formula  system  functional  remark  unsigned vacuum potential jump ΔV_vac between opposite faces [eV]
M-phase (P21/c) Hf0.5Zr0.5O2 (111) film with 5 layers of metal ions and vacuum on both sides  Hf and Zr in alternate planes, with 4 H2O taken up on each face per 49 Å² cell  r²SCAN on r²SCAN+rVV10 geometries  not checked against measurements; sensitive to the arrangement of H  0.12
free-standing (100) slab of tetragonal (P42/nmc) ZrO2 with 8 cation layers  indexed on a 3.6 × 3.6 × 5.2 Å cell, with 1 NH3 taken up on each face per 37 Å² cell  r²SCAN on r²SCAN+rVV10 geometries  not checked against measurements; it may have no barrier to the lower form; sensitive to the arrangement of H; only metastable  0.95
a free-standing (110) film of 4 cation layers cut from tetragonal (P42/nmc) HfO2  indexed on a 3.6 × 3.6 × 5.2 Å cell, with 2 H2O taken up on each face per 26 Å² cell  r²SCAN+rVV10  not checked against measurements; sensitive to the arrangement of H  0.00
suspended 8-cation-layer-thick TiO2 membrane cut parallel to the (100) plane of anatase (I41/amd)  2×1 cell, with 7 HF taken up on each face per 72 Å² cell  PBEsol on r²SCAN+rVV10 geometries  not checked against measurements; some molecules are loosely bound and turn easily; sensitive to the arrangement of H  0.00